Formula  Space group  Functional  Result
Ga<sub>2</sub>Y<sub>5</sub>B<sub>8</sub>  P4/mbm, tetragonal  r²SCAN  small-sphere absorption in water over the 400–700 nm range 19 μm²/μm³; small-sphere absorption in water over the 700–1350 nm range 6.9 μm²/μm³
PdHgS<sub>2</sub>  C2/c, monoclinic  r2SCAN+rVV10  computed smallest direct gap 1.52 eV; computed E<sub>gap</sub> with SO coupling 1.22 eV
RuBiSr<sub>2</sub>O<sub>6</sub>  P2<sub>1</sub>/c, monoclinic  r²SCAN  E<sub>form</sub> -2.04 eV/atom
Rb2C2O4  Pbam  r²SCAN  average electron effective mass 1.70 mₑ